r²SCAN run on Zr3PdPt2ZnAl2 [Amm2] finished: principal EFG component V_zz at the Pd site = 7.47 ×10²¹ V/m², asymmetry parameter of the electric field gradient at Pd = 0.31, absolute value of the nuclear quadrupole coupling constant of palladium = 119 MHz, position of the highest-frequency peak in the palladium NQR spectrum = 35.1 MHz, principal EFG component V_zz at the Zn site = 1.89 ×10²¹ V/m², asymmetry parameter of the electric field gradient at Zn = 0.80
r²SCAN+U+rVV10 shifted to the HSE06 gap run on manganese dioxide [P6_3mc] finished: static refractive index n(0) = 2.49, electronic contribution to the dielectric constant = 6.18, refractive index at a wavelength of 589 nm = 2.64, long-wavelength birefringence = 0.510, 589 nm birefringence = 0.583, Abbe number = 13 [observed: MnO2 (phase not stated): refractive index 2.4]
HSE06 run on Tl5USe5 [C2/m] finished: theoretical band gap E_g = 1.54 eV
r²SCAN run on ZnS [R3m] finished: stiffness coefficient c11 = 130 GPa, stiffness coefficient c12 = 60.0 GPa, stiffness coefficient c13 = 45.1 GPa, stiffness coefficient c33 = 146 GPa, stiffness coefficient c44 = 30.9 GPa, stiffness coefficient c14 = -1.7 GPa